tetragonal LaRuSi3 (I4mm, no. 107), (100) slab, 8.5 Å film by rev-vdW-DF2 (remark: doubtful: it includes the strain energy of another functional's geometry) => γ_surf 1.49 J m-2
rhombohedral Li2Ag2Cl3Br (R3m, no. 160), (11-20) slab, 3.8 Å film by revPBE+D3(BJ) (remark: doubtful: it includes the strain energy of another functional's geometry) => γ_surf 0.48 J m-2
PTaC2 (R3m), (11-20) surface, 15.2 Å film by rev-vdW-DF2 (remark: doubtful: it includes the strain energy of another functional's geometry) => γ_surf 0.93 J m-2
KTiSe2 (R3m), (11-20) surface, 5.6 Å film by DFT-PBEsol => γ_surf 0.36 J m-2
SnS (Pnma), (010) surface, 6.0 Å film by MACE-MPA-0 (machine-learned potential) => γ_surf 0.41 J m-2
L12 PdAu3 (Pm-3m, no. 221), (111) slab, 9.3 Å film by DFT-PBE (remark: doubtful: it includes the strain energy of another functional's geometry) => γ_surf 0.81 J m-2
NiAu (C2/m), (001) surface, 8.6 Å film by DFT-PBEsol => γ_surf 1.59 J m-2
trigonal ordered Ga0.5Al0.5N (P3m1, no. 156), (11-20) slab, 9.5 Å film by DFT-PBE => γ_surf 1.90 J m-2
orthorhombic Ti2SnGeO8 (Immm, no. 71), (001) slab, 9.8 Å film by DFT-r2SCAN => γ_surf 0.89 J m-2
K2NiF4-type Ba2RuO4, (001) slab, 20.0 Å film by DFT-PBEsol => γ_surf 0.45 J m-2
hexagonal Ta2CSe (P-6m2, no. 187), (11-20) slab, 9.5 Å film by DFT-PBE => γ_surf 1.54 J m-2
CdHgSTe (P3m1), (11-20) surface, 8.7 Å film by PET-MAD-S 1.6 (machine-learned potential) => γ_surf 0.15 J m-2
HfIrSi2 (Pmn21), (010) surface, 11.5 Å film by PET-OMat-S (machine-learned potential) => γ_surf 1.74 J m-2
anatase titania (I41/amd, no. 141), (110) slab, 4.0 Å film by SevenNet-l3i5 (machine-learned potential) => γ_surf 1.37 J m-2 [lab value: TiO2 (anatase, I41/amd): mean surface energy 0.7 J/m²]
TaMo4 (R-3m), (0001) surface, 9.1 Å film by SCAN (remark: doubtful: it includes the strain energy of another functional's geometry) => γ_surf 3.02 J m-2
monoclinic TiGeSi (C2/c, no. 15), (001) slab, 8.6 Å film by DFT-PBE (remark: doubtful: it includes the strain energy of another functional's geometry) => γ_surf 1.65 J m-2
orthorhombic calcium dichloride (Pnnm, no. 58), (001) slab, 10.3 Å film by MACE-MPA-0 (machine-learned potential) (remark: doubtful) => γ_surf 0.40 J m-2
rock-salt zirconium monocarbide (Fm-3m, no. 225), (001) slab, 14.0 Å film by PET-MAD-S 1.6 (machine-learned potential) => γ_surf 1.80 J m-2 [lab value: ZrC (Fm-3m): mean surface energy 0.9 J/m²]
wurtzite aluminium arsenide, (11-20) slab, 4.0 Å film by DFT-r2SCAN (remark: doubtful: it includes the strain energy of another functional's geometry) => γ_surf 0.66 J m-2
orthorhombic WMoN (Imma, no. 74), (110) slab, 4.5 Å film by MACE-MPA-0 (machine-learned potential) => γ_surf 2.30 J m-2
GaAs (gallium(III) arsenide), (110) slab, 16.3 Å film by PET-OMat-S (machine-learned potential) => γ_surf 0.55 J m-2 [lab value: surface energy 0.76 J/m² ((110) face, fracture surface energy)]
B20 manganese monogermanide, (001) slab, 4.6 Å film by RPBE (remark: doubtful: it includes the strain energy of another functional's geometry) => γ_surf 0.88 J m-2
tetragonal Nb4TiN5 (I4/mmm, no. 139), (110) slab, 8.8 Å film by DFT-r2SCAN (remark: doubtful: it includes the strain energy of another functional's geometry) => γ_surf 1.30 J m-2
rhombohedral ordered PbS0.5Te0.5 (R-3m, no. 166), (11-20) slab, 8.7 Å film by DFT-r2SCAN (remark: doubtful: it includes the strain energy of another functional's geometry) => γ_surf 0.29 J m-2
cubic cerium(IV) oxide, (111) slab, 6.3 Å film by revPBE+D3(BJ) => γ_surf 1.07 J m-2 [lab value: CeO2 (Fm-3m): mean surface energy 0.86 J/m² (surface enthalpy, hydrated surface, averaged over facets, calorimetry on nanoparticles)]
tetragonal NaZnSb (sodium zinc antimonide) (P4/nmm, no. 129), (100) slab, 4.4 Å film by WC => γ_surf 0.49 J m-2
hexagonal RhCo (P63/mmc, no. 194), (10-10) slab, 6.8 Å film by PET-OMat-S (machine-learned potential) => γ_surf 2.00 J m-2
B1 sodium bromide, (110) slab, 8.4 Å film by PET-MAD-S 1.6+D3(BJ) (machine-learned potential) => γ_surf 0.42 J m-2 [lab value: NaBr (Fm-3m): surface energy 0.178 J/m² ((001) face, extrapolated to 0 K, cleavage or contact angle)]
wurtzite InP (P63mc), (10-10) surface, 14.4 Å film by DFT-PBEsol => γ_surf 0.59 J m-2 [lab value: InP (F-43m): surface energy 0.86 J/m² (single crystal, (110) face, indentation bend fracture)]
hexagonal Ba2Li2CS (P-6m2, no. 187), (11-20) slab, 8.3 Å film by MS2 (remark: doubtful: it includes the strain energy of another functional's geometry) => γ_surf 0.48 J m-2
Mg3ZnS4 (P-6m2), (11-20) surface, 4.2 Å film by MACE-MPA-0 (machine-learned potential) => γ_surf 0.47 J m-2
L12 Pt3Zn (Pm-3m, no. 221), (111) slab, 6.7 Å film by PET-OMat-S (machine-learned potential) => γ_surf 1.40 J m-2